Relaxed structures from a DFT study of Li on Hf's site in HfZrO4 (P-1)

They can include metastable forms and reference structures, such as a clean host or a free molecule. Learned potentials proposed many of the starting structures, and made any amorphous part.

A periodic cell (Hf11LiO48Zr12, charge -3), relaxed in r2SCAN with forces of up to 0.15 eV/Å left:
72
Lattice="-6.0065 5.1987 -5.2178 -6.0416 -5.2094 -5.2139 -3.3502 0.0228 10.493" pbc="T T T"
O -8.526 -0.895 -6.988
Zr -10.244 0.269 -6.774
Hf -7.321 -2.411 -6.269
Hf -7.324 2.838 -6.274
O -9.04 1.758 -5.99
O -10.941 -1.262 -5.321
O -6.406 -3.997 -5.197
O -6.253 1.306 -5.079
O -11.354 1.307 -5.037
O -8.131 -1.759 -4.38
O -8.063 3.486 -4.384
Hf -9.836 -2.825 -4.135
Hf -9.776 2.389 -4.085
Zr -6.864 -0.29 -3.68
Zr -12.048 -0.208 -3.673
O -8.606 0.874 -3.392
O -10.47 -1.366 -2.712
O -5.307 3.833 -2.716
O -5.382 -1.308 -2.605
O -10.921 1.343 -2.455
O -5.828 1.368 -2.477
O -5.966 -3.958 -2.34
O -12.769 -0.879 -1.759
O -7.697 -0.924 -1.772
O -2.488 -0.857 -1.769
O -7.644 4.299 -1.775
Zr -9.363 0.222 -1.484
Zr -4.256 0.188 -1.516
Zr -14.505 0.286 -1.436
Hf -6.442 -2.399 -1.081
Hf -6.449 2.833 -1.076
O -8.218 -3.448 -0.783
O -8.159 1.728 -0.769
O -3.083 1.77 -0.818
O -10.047 -1.283 -0.095
O -4.875 -1.278 -0.048
O -5.381 1.266 0.131
O -10.476 1.284 0.167
O -7.224 -1.741 0.837
O -7.181 3.447 0.845
O -12.342 -1.767 0.857
Hf -8.963 -2.805 1.112
Hf -8.927 2.402 1.125
Zr -0.824 -0.132 1.512
Zr -11.227 -0.188 1.588
Zr -6.032 -0.228 1.552
O -7.797 -4.353 1.773
O -7.761 0.88 1.82
O -2.646 0.867 1.797
O -12.901 0.823 1.87
O -4.452 -1.357 2.54
O -9.564 -1.332 2.521
O -9.548 3.856 2.555
O -10.065 -3.801 2.737
O -4.944 1.36 2.746
O -10.062 1.381 2.795
O -6.753 -0.845 3.461
Zr -3.335 0.222 3.728
Zr -8.507 0.225 3.764
Hf -5.636 -2.38 4.227
Hf -5.572 2.825 4.162
O -7.27 -3.474 4.322
O -7.29 1.749 4.453
O -3.905 -1.259 5.142
O -9.229 -1.177 5.118
O -9.071 3.939 5.173
O -4.494 1.279 5.352
O -6.221 -1.7 6.046
Li -7.844 -2.724 6.324
Hf -8.039 2.401 6.37
Zr -5.138 -0.238 6.767
O -6.879 0.878 7.063

A periodic cell (Hf11LiO48Zr12, charge -1), relaxed in r2SCAN with forces of up to 0.42 eV/Å left:
72
Lattice="-6.0065 5.1987 -5.2178 -6.0416 -5.2094 -5.2139 -3.3502 0.0228 10.493" pbc="T T T"
O -8.617 -0.768 -7.157
Zr -10.354 0.187 -6.604
Hf -7.386 -2.374 -6.32
Hf -7.37 2.809 -6.282
O -9.097 1.738 -6.036
O -10.967 -1.266 -5.279
O -6.403 -3.965 -5.226
O -6.264 1.297 -5.092
O -11.374 1.289 -4.983
O -8.202 -1.666 -4.484
O -8.091 3.505 -4.41
Hf -9.837 -2.827 -4.116
Hf -9.785 2.406 -4.074
Zr -6.889 -0.277 -3.701
Zr -12.071 -0.207 -3.584
O -8.609 0.907 -3.38
O -10.501 -1.362 -2.698
O -5.269 3.868 -2.708
O -5.396 -1.275 -2.617
O -5.837 1.389 -2.484
O -5.813 -3.942 -2.36
O -10.92 1.36 -2.404
O -12.84 -0.964 -1.758
O -7.739 -1.007 -1.839
O -2.506 -0.862 -1.776
O -7.627 4.288 -1.821
Zr -9.336 0.226 -1.495
Zr -4.266 0.202 -1.511
Zr -14.586 0.22 -1.403
Hf -6.433 -2.385 -1.079
Hf -6.465 2.826 -1.073
O -3.099 1.795 -0.817
O -8.118 -3.55 -0.681
O -8.114 1.699 -0.733
O -13.034 1.376 -0.403
O -10.047 -1.283 -0.097
O -4.892 -1.288 -0.053
O -10.403 1.288 0.169
O -5.375 1.276 0.153
O -12.332 -1.791 0.842
O -7.264 -1.665 0.774
O -7.239 3.55 0.817
O -12.978 0.92 1.032
Hf -8.935 -2.813 1.138
Hf -8.897 2.398 1.158
Zr -11.156 -0.223 1.462
Zr -0.809 -0.138 1.507
Zr -6.034 -0.244 1.566
O -2.57 0.95 1.837
O -7.72 0.921 1.877
O -7.673 -4.139 2.071
O -9.607 -1.333 2.5
O -4.437 -1.341 2.547
O -9.549 3.876 2.571
O -10.072 -3.81 2.746
O -4.917 1.337 2.765
O -10.086 1.373 2.769
O -6.827 -1.007 3.426
Zr -3.304 0.235 3.727
Zr -8.517 0.218 3.764
Hf -5.582 2.79 4.164
Hf -5.532 -2.34 4.262
O -7.266 1.672 4.497
O -3.936 -1.281 5.127
O -9.255 -1.201 5.099
O -9.107 3.913 5.183
O -4.441 1.278 5.364
O -6.271 -1.648 6.012
Li -8.004 -2.518 6.396
Hf -8.04 2.392 6.378
Zr -5.163 -0.218 6.78
O -6.873 0.901 7.093

A periodic cell (Hf11LiO48Zr12, charge +1), relaxed in r2SCAN with forces of up to 0.53 eV/Å left:
72
Lattice="-6.0065 5.1987 -5.2178 -6.0416 -5.2094 -5.2139 -3.3502 0.0228 10.493" pbc="T T T"
O -8.566 -0.826 -7.123
Zr -10.314 0.24 -6.71
Hf -7.381 -2.344 -6.285
Hf -7.327 2.804 -6.302
O -9.039 1.724 -6.034
O -10.95 -1.246 -5.33
O -6.361 -3.971 -5.22
O -6.228 1.329 -5.094
O -11.343 1.302 -5.05
O -8.16 -1.692 -4.45
O -8.089 3.545 -4.477
Hf -9.836 -2.803 -4.143
Hf -9.748 2.406 -4.147
Li -5.436 -2.687 -3.968
Zr -6.879 -0.215 -3.702
Zr -12.051 -0.192 -3.647
O -8.579 0.938 -3.381
O -10.49 -1.337 -2.72
O -5.292 3.892 -2.731
O -5.41 -1.273 -2.63
O -10.895 1.368 -2.484
O -5.781 1.404 -2.487
O -5.869 -3.905 -2.408
O -2.532 -0.96 -1.94
O -7.705 -0.946 -1.805
O -7.67 4.284 -1.816
O -12.761 -0.836 -1.716
Zr -9.307 0.22 -1.504
Zr -4.262 0.18 -1.539
Zr -14.549 0.201 -1.41
Hf -6.411 -2.365 -1.077
Hf -6.451 2.844 -1.083
O -3.067 1.75 -0.846
O -8.098 -3.52 -0.701
O -8.161 1.759 -0.738
O -9.974 -1.271 -0.088
O -4.856 -1.255 -0.067
O -10.458 1.291 0.144
O -5.382 1.296 0.142
O -7.184 -1.672 0.824
O -7.255 3.567 0.821
O -12.293 -1.74 0.863
Hf -8.857 -2.774 1.111
Hf -8.887 2.389 1.157
Zr -11.014 -0.261 1.526
Zr -0.849 -0.153 1.505
Zr -5.991 -0.183 1.561
O -12.771 0.972 1.659
O -2.599 0.952 1.849
O -7.72 0.894 1.862
O -7.677 -4.158 2.037
O -9.521 -1.349 2.541
O -4.389 -1.345 2.54
O -9.496 3.913 2.583
O -10.088 -3.822 2.726
O -10.025 1.379 2.768
O -4.912 1.366 2.763
O -6.711 -0.922 3.57
Zr -3.3 0.279 3.721
Zr -8.454 0.235 3.808
Hf -5.425 -2.399 4.058
Hf -5.552 2.846 4.164
O -7.257 1.775 4.452
O -7.114 -3.507 4.624
O -9.24 -1.176 5.13
O -9.072 3.929 5.183
O -4.233 -1.267 5.27
O -4.402 1.336 5.353
O -6.975 -3.075 6.051
Hf -8.008 2.434 6.359
Zr -5.043 -0.025 6.859
O -6.883 0.791 6.957

A periodic cell (Hf11LiO48Zr12, charge -2, atomic moments summing to 0.9 μB), relaxed in r2SCAN with forces of up to 0.17 eV/Å left:
72
Lattice="-6.0065 5.1987 -5.2178 -6.0416 -5.2094 -5.2139 -3.3502 0.0228 10.493" pbc="T T T"
O -8.545 -0.912 -7.004
Zr -10.263 0.26 -6.76
Hf -7.322 -2.411 -6.275
Hf -7.325 2.833 -6.281
O -9.033 1.737 -5.981
O -10.944 -1.27 -5.319
O -6.42 -4.003 -5.206
O -6.256 1.304 -5.08
O -11.353 1.304 -5.038
O -8.149 -1.741 -4.397
O -8.079 3.5 -4.4
Hf -9.845 -2.821 -4.13
Hf -9.783 2.395 -4.082
Zr -6.873 -0.285 -3.685
Zr -12.044 -0.209 -3.668
O -8.605 0.889 -3.387
O -10.474 -1.362 -2.709
O -5.308 3.842 -2.72
O -5.384 -1.308 -2.614
O -10.923 1.346 -2.455
O -5.827 1.369 -2.481
O -5.969 -3.965 -2.338
O -12.787 -0.904 -1.768
O -7.708 -0.943 -1.782
O -2.508 -0.879 -1.785
O -7.657 4.286 -1.785
Zr -9.367 0.222 -1.484
Zr -4.264 0.187 -1.517
Zr -14.514 0.276 -1.434
Hf -6.445 -2.401 -1.082
Hf -6.451 2.833 -1.08
O -8.205 -3.469 -0.766
O -8.151 1.718 -0.761
O -3.07 1.753 -0.809
O -10.052 -1.282 -0.093
O -4.883 -1.283 -0.055
O -5.381 1.27 0.13
O -10.476 1.29 0.171
O -12.364 -1.733 0.846
O -7.237 -1.721 0.823
O -7.202 3.476 0.83
Hf -8.967 -2.795 1.115
Hf -8.927 2.401 1.13
Zr -6.029 -0.226 1.549
Zr -0.829 -0.136 1.512
Zr -11.214 -0.187 1.59
O -7.773 -4.312 1.807
O -7.746 0.901 1.833
O -2.637 0.888 1.805
O -12.876 0.885 1.89
O -4.454 -1.35 2.537
O -9.57 -1.329 2.525
O -9.557 3.854 2.55
O -10.065 -3.802 2.736
O -4.944 1.359 2.748
O -10.061 1.377 2.794
O -6.775 -0.882 3.449
Zr -3.342 0.223 3.726
Zr -8.511 0.225 3.766
Hf -5.617 -2.378 4.218
Hf -5.571 2.823 4.158
O -7.242 -3.514 4.36
O -7.277 1.728 4.474
O -3.926 -1.264 5.14
O -9.232 -1.18 5.12
O -9.08 3.931 5.167
O -4.49 1.289 5.357
O -6.261 -1.658 6.024
Li -7.862 -2.644 6.367
Hf -8.048 2.404 6.372
Zr -5.127 -0.225 6.77
O -6.863 0.903 7.073

A periodic cell (Hf11LiO48Zr12, atomic moments summing to 0.9 μB), relaxed in r2SCAN with forces of up to 0.51 eV/Å left:
72
Lattice="-6.0065 5.1987 -5.2178 -6.0416 -5.2094 -5.2139 -3.3502 0.0228 10.493" pbc="T T T"
O -8.6 -0.77 -7.158
Zr -10.346 0.169 -6.59
Hf -7.382 -2.392 -6.296
Hf -7.391 2.794 -6.272
O -9.102 1.733 -6.038
O -6.394 -3.975 -5.262
O -10.973 -1.272 -5.271
O -6.254 1.299 -5.083
O -11.374 1.287 -4.984
O -8.201 -1.664 -4.481
O -8.095 3.504 -4.409
Hf -9.844 -2.819 -4.114
Hf -9.787 2.411 -4.076
Li -4.711 -2.352 -4.049
Zr -6.899 -0.264 -3.699
Zr -12.077 -0.195 -3.582
O -8.627 0.905 -3.375
O -10.515 -1.347 -2.686
O -5.257 3.884 -2.712
O -5.401 -1.256 -2.618
O -5.84 1.401 -2.478
O -5.748 -3.926 -2.399
O -10.936 1.364 -2.381
O -7.74 -1.005 -1.839
O -2.509 -0.858 -1.787
O -7.619 4.296 -1.825
O -12.855 -0.92 -1.736
Zr -9.334 0.217 -1.491
Zr -4.268 0.209 -1.504
Hf -6.418 -2.381 -1.085
Hf -6.47 2.824 -1.07
O -3.106 1.803 -0.823
O -8.096 -3.562 -0.682
O -8.127 1.704 -0.726
O -13.044 1.318 -0.39
O -10.021 -1.295 -0.081
O -4.887 -1.284 -0.055
O -10.419 1.276 0.194
O -5.38 1.275 0.157
O -7.255 -1.665 0.771
O -7.244 3.548 0.837
O -12.333 -1.721 0.854
O -13.057 0.785 0.867
Hf -8.918 -2.833 1.119
Hf -8.886 2.388 1.162
Zr -11.032 -0.262 1.526
Zr -0.805 -0.134 1.506
Zr -6.034 -0.241 1.562
O -2.554 0.964 1.837
O -7.726 0.905 1.893
O -7.687 -4.144 2.077
O -9.569 -1.349 2.518
O -4.425 -1.33 2.548
O -9.574 3.866 2.554
O -10.113 -3.816 2.71
O -4.915 1.35 2.762
O -10.081 1.354 2.787
O -6.81 -1.023 3.448
Zr -8.675 -5.031 3.743
Zr -3.294 0.25 3.717
Zr -8.487 0.219 3.798
Hf -5.46 -2.319 4.243
Hf -5.581 2.811 4.17
O -7.256 1.698 4.5
O -3.93 -1.269 5.129
O -9.24 -1.207 5.118
O -9.124 3.909 5.179
O -4.45 1.28 5.346
O -6.262 -1.733 6.021
Hf -8.048 2.414 6.383
Zr -5.203 -0.222 6.758
O -6.894 0.892 7.07

A periodic cell (Hf11LiO48Zr12, atomic moments summing to 0.9 μB), relaxed in r2SCAN with forces of up to 0.55 eV/Å left:
72
Lattice="-6.0065 5.1987 -5.2178 -6.0416 -5.2094 -5.2139 -3.3502 0.0228 10.493" pbc="T T T"
O -8.558 -0.835 -7.109
Zr -10.301 0.242 -6.683
Hf -7.363 -2.367 -6.268
Hf -7.303 2.823 -6.291
O -9.029 1.73 -6.017
O -10.953 -1.255 -5.324
O -6.403 -3.954 -5.194
O -11.347 1.294 -5.059
O -6.223 1.34 -5.084
O -8.163 -1.702 -4.434
O -8.072 3.523 -4.443
Hf -9.839 -2.824 -4.14
Li -5.227 -2.663 -4.072
Hf -9.761 2.415 -4.128
Zr -12.06 -0.222 -3.672
Zr -6.883 -0.219 -3.697
O -8.604 0.919 -3.389
O -10.466 -1.359 -2.717
O -5.277 3.902 -2.727
O -5.418 -1.273 -2.638
O -10.937 1.351 -2.495
O -5.787 1.41 -2.493
O -5.834 -3.907 -2.415
O -2.521 -0.921 -1.885
O -7.686 -0.905 -1.774
O -7.659 4.309 -1.777
O -12.735 -0.833 -1.739
Zr -9.333 0.219 -1.512
Zr -4.267 0.181 -1.54
Zr -14.48 0.278 -1.415
Hf -6.422 -2.379 -1.096
Hf -6.466 2.83 -1.08
O -3.081 1.766 -0.854
O -8.16 -3.47 -0.793
O -8.192 1.771 -0.77
O -9.973 -1.291 -0.083
O -4.859 -1.264 -0.074
O -10.475 1.242 0.13
O -5.385 1.274 0.132
O -7.217 3.461 0.84
O -12.316 -1.681 0.857
O -7.159 -1.748 0.856
Hf -8.864 -2.812 1.085
Hf -8.921 2.387 1.149
Zr -0.843 -0.136 1.508
Zr -10.989 -0.279 1.552
Zr -6.004 -0.203 1.572
O -7.806 -4.375 1.789
O -7.753 0.852 1.829
O -2.633 0.902 1.827
O -12.652 1.161 1.794
O -9.509 -1.363 2.539
O -4.417 -1.364 2.544
O -9.517 3.87 2.579
O -10.09 -3.817 2.724
O -10.025 1.364 2.781
O -4.932 1.364 2.753
O -6.682 -0.832 3.59
Zr -3.351 0.232 3.724
Zr -8.438 0.24 3.805
Hf -5.578 -2.494 4.104
Hf -5.547 2.848 4.153
O -7.288 -3.413 4.297
O -7.273 1.814 4.445
O -9.241 -1.161 5.136
O -9.064 3.964 5.186
O -4.258 -1.294 5.274
O -4.435 1.316 5.346
Hf -8.012 2.448 6.36
O -6.636 -2.785 6.486
Zr -5.027 -0.061 6.872
O -6.882 0.786 6.949

A periodic cell (Hf23LiO96Zr24, charge -3), relaxed in r2SCAN:
144
Lattice="4.2063 -10.4216 -5.2528 -4.2767 -10.3946 5.2606 -6.9153 -0.0147 -10.4522" pbc="T T T"
Zr -3.539 -10.572 -14.187
O -2.636 -9.179 -12.839
O -4.36 -11.335 -12.26
O -4.37 -6.149 -12.263
Zr -0.925 -10.156 -12.054
Hf -3.158 -12.799 -11.559
Hf -3.116 -7.623 -11.576
O -4.873 -13.889 -11.248
O -4.882 -8.68 -11.25
O -6.827 -16.809 -10.604
O -6.722 -11.68 -10.555
O -1.588 -11.698 -10.586
O -6.713 -6.495 -10.56
O -6.641 -1.312 -10.555
O -2.025 -9.125 -10.315
O -3.903 -12.148 -9.649
O -3.89 -6.954 -9.648
Li -5.444 -18.371 -9.396
Hf -5.612 -8.028 -9.356
Hf -0.465 -8.036 -9.373
Hf -5.595 -2.829 -9.36
Hf -5.624 -13.232 -9.349
Zr -2.744 -15.877 -8.961
Zr -2.697 -10.636 -8.95
Zr -7.81 -15.901 -8.911
Zr -7.852 -10.629 -8.908
Zr -2.691 -5.451 -8.941
Zr -7.831 -5.438 -8.916
O 0.7 -9.557 -8.676
O -4.424 -9.533 -8.655
O -4.423 -4.354 -8.657
O -4.461 -14.736 -8.645
O -1.12 -11.763 -7.972
O -6.247 -6.563 -7.95
O -1.098 -6.575 -7.952
O -6.246 -11.763 -7.948
O -6.225 -1.387 -7.945
O -6.329 -16.916 -7.836
O -6.77 -14.241 -7.707
O -1.608 -14.238 -7.718
O -6.725 -9.067 -7.72
O -1.602 -9.059 -7.716
O -6.732 -3.86 -7.712
O -3.431 -16.473 -6.999
O -8.563 -11.305 -7.003
O -3.423 -11.284 -7.02
O 1.705 -11.29 -7.039
O -8.552 -6.058 -7.008
O -3.4 -6.089 -7.016
Zr -5.206 -15.434 -6.748
Zr -5.167 -10.186 -6.734
Zr -0.019 -10.187 -6.748
Zr -5.15 -4.998 -6.733
Hf -2.284 -17.999 -6.32
Hf -7.396 -12.798 -6.295
Hf -2.274 -12.805 -6.311
Hf -2.239 -7.601 -6.306
Hf -7.445 -7.598 -6.247
O -9.08 -8.693 -6.133
O 1.131 -8.649 -6.06
O -3.991 -19.067 -6.011
O -9.111 -13.892 -6
O -3.987 -13.867 -6.023
O -3.948 -8.681 -6.023
O -3.94 -3.479 -6.026
O -5.825 -16.903 -5.282
O -0.711 -16.893 -5.349
O -5.827 -11.697 -5.338
O -0.695 -11.688 -5.344
O -5.72 -6.48 -5.338
O -0.68 -6.482 -5.341
O -6.305 -14.354 -5.093
O -1.163 -14.332 -5.103
O -6.27 -9.135 -5.1
O -1.165 -9.139 -5.103
O -6.271 -3.925 -5.101
O -1.126 -3.934 -5.109
O -3.019 -17.355 -4.405
O -8.131 -12.192 -4.383
O -3.017 -12.15 -4.405
O 2.131 -12.134 -4.44
O -2.984 -6.957 -4.401
O 2.11 -6.956 -4.426
O -8.03 -6.915 -4.422
O -2.971 -1.754 -4.406
Hf -4.749 -13.221 -4.133
Hf 0.426 -13.214 -4.146
Hf -4.728 -8.014 -4.133
Hf 0.417 -8.028 -4.146
Hf -4.708 -2.81 -4.135
Zr -1.829 -15.841 -3.691
Zr -7.021 -10.6 -3.67
Zr -1.82 -10.635 -3.699
Zr -1.804 -5.426 -3.701
O 1.563 -14.737 -3.451
O -3.564 -14.731 -3.419
O -8.693 -9.603 -3.383
O -3.551 -9.537 -3.424
O 1.56 -9.548 -3.447
O -3.533 -4.329 -3.425
O -0.244 -16.969 -2.744
O -5.358 -11.767 -2.703
O -0.244 -11.772 -2.728
O -5.338 -6.554 -2.707
O -0.237 -6.57 -2.73
O -0.762 -19.446 -2.536
O -5.87 -14.257 -2.471
O -0.74 -14.254 -2.481
O -0.734 -9.056 -2.487
O -5.852 -9.039 -2.479
O -0.708 -3.852 -2.491
O -2.562 -16.486 -1.788
O -2.541 -11.277 -1.775
O -2.526 -6.066 -1.775
O -7.659 -11.29 -1.735
Zr -4.271 -15.391 -1.497
Zr 0.83 -15.392 -1.493
Zr -4.283 -10.187 -1.51
Zr 0.878 -10.184 -1.521
Zr -4.259 -4.964 -1.499
Zr 0.889 -4.989 -1.528
Hf -6.498 -12.789 -1.058
Hf -1.362 -12.793 -1.064
Hf -1.359 -7.593 -1.077
Hf -1.318 -2.367 -1.066
Hf -1.341 -18.015 -1.036
O -3.09 -13.862 -0.788
O -3.089 -8.653 -0.81
O -3.05 -3.447 -0.798
O -4.929 -11.681 -0.085
O -0.444 -19.606 0.023
O -0.281 -14.287 0.145
O -5.403 -9.127 0.124
O -0.281 -9.117 0.127
O -0.249 -3.925 0.123
O -2.122 -12.147 0.827
O -2.111 -6.946 0.824
Hf -3.83 -13.227 1.127
Hf -3.835 -8.02 1.105
Zr -6.045 -10.624 1.555
O -2.668 -14.735 1.821
O -2.685 -9.557 1.771
O -4.484 -11.766 2.531
Zr -3.379 -10.121 3.777

A periodic cell (Hf23LiO96Zr24, charge -1), relaxed in r2SCAN with forces of up to 0.12 eV/Å left:
144
Lattice="4.2063 -10.4216 -5.2528 -4.2767 -10.3946 5.2606 -6.9153 -0.0147 -10.4522" pbc="T T T"
Zr -3.536 -10.58 -14.197
O -2.498 -9.171 -12.869
O -4.332 -11.333 -12.27
O -4.388 -6.167 -12.285
Zr -1.028 -10.235 -11.906
Hf -3.189 -12.832 -11.556
Hf -3.119 -7.608 -11.587
O -4.864 -13.935 -11.236
O -4.848 -8.704 -11.241
O -6.824 -16.838 -10.601
O -6.723 -11.689 -10.553
O -1.614 -11.7 -10.568
O -6.717 -6.511 -10.56
O -6.662 -1.346 -10.557
O -2.048 -9.15 -10.296
O -3.856 -17.275 -9.712
O -3.92 -12.153 -9.655
O -3.896 -6.942 -9.669
Hf -5.61 -8.023 -9.36
Hf -0.48 -8.029 -9.381
Hf -5.597 -2.846 -9.365
Li -5.586 -18.137 -9.316
Hf -5.641 -13.234 -9.347
Zr -7.836 -15.889 -8.923
Zr -2.75 -15.854 -8.945
Zr -2.724 -10.651 -8.915
Zr -7.848 -10.62 -8.881
Zr -7.843 -5.46 -8.92
Zr -2.69 -5.448 -8.95
O 0.688 -9.547 -8.691
O -4.424 -4.351 -8.656
O -4.457 -14.716 -8.628
O -4.429 -9.525 -8.641
O -1.127 -11.776 -7.97
O -1.103 -6.573 -7.967
O -6.344 -16.9 -7.851
O -6.265 -11.747 -7.945
O -6.243 -6.549 -7.94
O -6.194 -1.366 -7.948
O -1.605 -14.253 -7.711
O -6.777 -14.24 -7.717
O -1.602 -9.062 -7.715
O -6.729 -9.047 -7.685
O -6.741 -3.862 -7.711
O 1.685 -11.323 -7.073
O -3.445 -16.484 -7.011
O -8.616 -11.371 -7.032
O -3.43 -11.297 -7.015
O -8.623 -6.219 -7.046
O -3.396 -6.078 -7.022
Zr -5.208 -15.427 -6.753
Zr -0.028 -10.195 -6.751
Zr -5.147 -10.168 -6.739
Zr -5.13 -4.979 -6.748
Hf -2.304 -18.017 -6.336
Hf -7.416 -12.822 -6.309
Hf -2.264 -12.817 -6.303
Hf -2.224 -7.593 -6.315
Hf -7.34 -7.55 -6.215
O -4.043 -19.089 -6.09
O 1.141 -8.679 -6.052
O -3.962 -3.427 -6.06
O -9.11 -13.922 -5.987
O -3.983 -13.875 -6.017
O -3.922 -8.675 -6.025
O -8.824 -9.041 -5.642
O -0.725 -16.907 -5.356
O -5.737 -6.49 -5.356
O -5.836 -16.915 -5.299
O -5.837 -11.686 -5.34
O -0.692 -11.695 -5.341
O -0.67 -6.47 -5.347
O -6.301 -14.357 -5.104
O -1.165 -14.34 -5.098
O -6.197 -9.126 -5.101
O -1.158 -9.134 -5.1
O -6.256 -3.924 -5.096
O -1.155 -3.899 -5.133
O 2.1 -6.947 -4.451
O -3.025 -1.689 -4.49
O -3.039 -17.371 -4.433
O -8.126 -12.204 -4.401
O -3.027 -12.14 -4.415
O 2.123 -12.126 -4.443
O -2.98 -6.931 -4.424
O -8.763 -9.493 -4.221
Hf -4.734 -13.24 -4.139
Hf 0.422 -13.227 -4.132
Hf -4.686 -8.007 -4.121
Hf 0.419 -8.032 -4.143
Hf -4.702 -2.822 -4.124
Zr -6.942 -10.634 -3.796
Zr -1.844 -15.853 -3.702
Zr -1.811 -10.643 -3.7
Zr -1.794 -5.416 -3.716
O -3.569 -14.735 -3.419
O 1.581 -14.73 -3.414
O -3.528 -9.508 -3.398
O 1.605 -9.522 -3.427
O -3.522 -4.308 -3.428
O -0.267 -16.978 -2.748
O -5.39 -11.755 -2.734
O -0.237 -11.773 -2.723
O -5.348 -6.56 -2.716
O -0.24 -6.568 -2.735
O -0.766 -19.47 -2.543
O -0.741 -14.264 -2.481
O -5.877 -14.24 -2.48
O -5.878 -9.055 -2.503
O -0.714 -9.066 -2.482
O -0.716 -3.841 -2.503
O -7.745 -11.182 -1.907
O -2.581 -16.498 -1.803
O -2.564 -11.307 -1.811
O -2.548 -6.105 -1.813
Zr -4.282 -15.376 -1.497
Zr 0.815 -15.413 -1.496
Zr -4.281 -10.184 -1.514
Zr 0.885 -10.188 -1.511
Zr -4.262 -4.986 -1.497
Zr 0.876 -4.993 -1.535
Hf -1.365 -12.784 -1.07
Hf -6.538 -12.743 -1.108
Hf -1.36 -7.595 -1.08
Hf -1.348 -2.394 -1.064
Hf -1.37 -18.014 -1.049
O -3.082 -13.871 -0.774
O -3.049 -3.48 -0.776
O -3.044 -8.735 -0.731
O -4.961 -11.674 -0.11
O -0.402 -19.613 -0.007
O -0.291 -14.292 0.139
O -5.402 -9.121 0.117
O -0.266 -9.118 0.143
O -0.256 -3.943 0.12
O -2.174 -12.053 0.791
O -2.149 -6.896 0.769
Hf -3.841 -13.215 1.106
Hf -3.835 -8.012 1.115
Zr -6.072 -10.612 1.538
O -2.669 -14.702 1.827
O -2.564 -9.356 2.027
O -4.474 -11.736 2.53
Zr -3.443 -10.204 3.78
